DFT results

substitutional Ag at the Ni site of the Σ5 (310)[001] symmetric tilt grain boundary in CsCl-type NiAl (Γ = 1/0.78 atoms/nm²) was studied in RPBE (remark: not checked against measurements), where its Rice-Wang ΔW_sep per solute, most favorable free-surface site on either side of the fracture (< 0 embrittling) equals -1.12 eV.
An ordered monolayer of the phosphonic acid C12H11O3P (R-PO(OH)2 → RPO3H* + H*, R = biphenyl-4-yl, H* on a surface anion) on bare α-Al2O3(0001) (3.41 molecules per nm², 2 per cell) was studied in rev-vdW-DF2 (remark: this kind of calculation missed its lab check; protons moved, so the layer isn't quite the equation's product; includes a rearrangement of the surface), where its monolayer thickness (top atom of the uncoated surface to top atom of the molecules, excluding H) equals 10.1 angstrom.
Within r2SCAN on r2SCAN+rVV10 geometries, one Ar atom in amorphous-phase Al2SiO5 (remark: not checked against measurements; a learned potential made the glass) is found to have a median permeation activation energy EP (5 cells, maximum along the most favorable pathway through the glass, measured from the free gas) of 3.18 eV.
The reaction Ta-O + H2O → Ta-OH + H-O of one molecule with one Ta-O bond in amorphous-phase Ta2O5 (representative scissile bond of 2.05 Å, attacked Ta center 6-fold coordinated by O, departing O 3-fold by Ta, angled 108° and 124° from that bond) was studied in transition-state theory on r2SCAN+rVV10 (remark: not checked against measurements; a learned potential made the glass; other bonds change too; the search is unsure in glasses with a metal; rough, as the saddle's unstable mode wasn't resolved; the attacked bond doesn't fully break; a higher saddle may lie on the way; no tunnelling or back reaction), where its common logarithm of the rate constant in s⁻¹ at T = 400 °C, given a molecule neighboring the bond equals 6.6, its log10 per-bond rate (s⁻¹, equilibrated with 1 bar of gas, 400 °C) equals -3.9, its common logarithm of the rate constant in s⁻¹ at T = 900 °C, given a molecule neighboring the bond equals 9.3 and its log10 per-bond rate (s⁻¹, equilibrated with 1 bar of gas, 900 °C) equals -0.4.
The reaction Si-C + H2 → Si-H + H-C of one molecule with one Si-C bond in H-free a-SiO_xC_y with 9 at.% C (cell composition Si42C10O64) (at a representative 1.92 Å Si–C bond, with the attacked Si coordinated by 2 O and 2 C, and the leaving C by 4 Si at 100°, 110° and 113° to that bond) was studied in PBE0-D3(BJ) on r2SCAN+rVV10 geometries (remark: the glass is a bond-switching model), where its calculated zone-centre energy gap of the cell prior to the molecule's arrival equals 6.71 eV, its calculated supercell band gap at Γ with the unreacted molecule nearby equals 6.72 eV, its calculated E_LUMO − E_HOMO at Γ for the TS cell equals 5.81 eV and its calculated supercell band gap at Γ in the product state equals 6.59 eV.
Within HSE06 ΔSCF on r2SCAN+rVV10 geometries, a C atom (in C4H10AlO; bonded to H, O and 2 C) of reacted AlMe2(OiPr) (split into C4H10AlO (on Si) and CH3 (on Si)) on unpassivated silicon (100) in the p(2×2) tilted-dimer structure (adsorption density 0.85 nm⁻²) (remark: its lab check passed, but had no case like this; other products may be lower; less sure, as electrons probably drifted into a level that the hole pulls down) is found to have a C 1s BE (vs. E_vac of the adsorbate-free surface, one-point calibration to experiment) of 292.31 eV.
Within rev-vdW-DF2, one Pb atom on free-standing monolayer 1H-TaS2 with one S vacancy in the upper face (at the transition state for passing through) is found to have a ΔE_def(sheet) of 5.74 eV.
the gas-phase dissociative electron attachment e⁻ + C2F3Cl → CFCl + CF2⁻ (parent molecule: chlorotrifluoroethylene) was studied in ωB97M-V//ωB97X-D3(BJ) (remark: not checked against measurements), where its thermochemical reaction threshold ΔE(0 K) equals 3.28 eV.
Within r2SCAN+rVV10//rev-vdW-DF2, surface-bound TiBr3 on aluminum-terminated Al3Ti(110) (remark: the same calculation in rev-vdW-DF2 missed its lab check; may include the slab's own magnetism; the program warned about an electronic state) is found to have an adsorption energy, with more negative values meaning stronger binding of -2.78 eV and a formation energy, ΔE_form, using solid Ti, HBr gas and H2 gas as references of -5.92 eV.
Within transition-state theory on HSE06-D3(BJ)//r2SCAN+rVV10, the reaction O-[C4H12NSi]* + Hf(OtBu)4 → O-Hf(OtBu)3* + [C4H12NSi]OtBu (Hf(OtBu)4 = tetrakis(tert-butoxo)hafnium) at a full inhibitor layer of bis(dimethylamino)dimethylsilane (bound by SiMe2(NMe2)2 + H* → SiC4H12N* + C2H7N; 1.7 per nm²) on non-crystalline HfO2 with 6.7 surface OH groups per square nanometer (A = 1.19 nm², P = 10 Pa) (remark: not checked against measurements; crowded by its periodic images; from a constrained structure, not a true saddle; one patch of a glass that a learned potential made; with estimated vibrations) is found to have a log10(k/s⁻¹) from the adsorbed state at 250 °C of -12.9.
Within rev-vdW-DF2, CH3-covered Co/Si-terminated CoSi(100) (supercell area of 1.17 nm²) (remark: the surface itself rearranges; lies above a mixture of thinner and denser layers in rev-vdW-DF2) is found to have a surface work function at 12.8 adsorbates/nm² of 4.17 eV and an average Bader charge per adsorbate at a coverage of 12.8 nm⁻² of -0.45 e.
Within r2SCAN on r2SCAN+rVV10 geometries, the reaction Si-O + HBr → Si-Br + H-O of one molecule with one Si-O bond in amorphous-phase Si2N2O (one bond chosen as representative, 1.64 Å long, coordination 1 O + 3 N at the attacked Si and 2 Si at the leaving O, angle at that O 126°) (remark: not checked against measurements; a learned potential made the glass) is found to have an energy of the pre-reaction complex relative to the gas-phase molecule and the bare glass of 0.69 eV.
the gas-phase reaction Ru(EtCp)(dmpd) + SiH(NH2)3 → RuH(dmpd) + Si(NH2)3(cyclo[C(CH2CH3)CHCHCHCH]) (second reactant: a molecular model of a hydride on nitride; surface modeled: silicon nitride; dmpd: 2,4-dimethylpentadienyl) was studied in ωB97X-D3(BJ), where its entropy of reaction at 298 K and 1 bar equals 33.1 J/(mol K) and its ΔZPE of reaction equals -9.4 kJ mol⁻¹.
Mo at an Cu site in a-Cu50Ta50 (mean across local environments, one per site) was studied in PBEsol on r2SCAN geometries (remark: not checked against measurements; a learned potential made the glass; only 1 site gave a value; sites were chosen for an easy hop of the host's atom), where its activation barrier for a jump into an adjacent vacant Cu site equals 1.02 eV.
CHNH2(a) → NH2(a) + CH(a) on the molybdenum (111) surface was studied in harmonic transition-state theory on r2SCAN+rVV10//rev-vdW-DF2 (remark: the same calculation in rev-vdW-DF2 missed its lab check on barriers), where its log10 k_fwd (s⁻¹) at 200 °C equals 8.9, its log10 k_fwd (s⁻¹) at 300 °C equals 9.7, its log10 k_fwd (s⁻¹) at 400 °C equals 10.2 and its log10 kb (s⁻¹ per site, unit coverages) at 300 °C equals -3.8.
Ni-terminated δ-Ni2Si(100) (axes b < a < c) with adsorbed cyclo[C(CH2)CHCHCHCH] was studied in r2SCAN+rVV10//rev-vdW-DF2 (remark: the same calculation in rev-vdW-DF2 missed its lab check), where its adsorption energy, with more negative values meaning stronger binding equals -3.04 eV and its E_f (vs. CH4(g), H2(g)) equals 5.80 eV.